Simulation summary

ZrNiGa (space group P-62m), Hf substituting for Zr, 1 in 9; PET-OMat-S (machine-learned potential); substitution energy: 0.05 eV
MoIrO6 (space group P4/mnc), Os substituting for Ir, 1 in 4; DFT-PBEsol (remark: doubtful); substitution energy: -2.41 eV